Simulation summary

Task: estimate the r2SCAN+rVV10//rev-vdW-DF2 result for a (101) slab of NiSi (Pnma) (outer planes as cut: Ni/Ni/Si/Si at depths of 0.0/0.1/0.2/0.8 Å, axes: 5.2 × 3.4 × 5.6 Å) (remark: not checked against measurements).
Answer: E$_{vac}$ − E$_{F}$ 4.8 eV
Measurements on NiSi (Pnma) find a work function of 4.82 eV.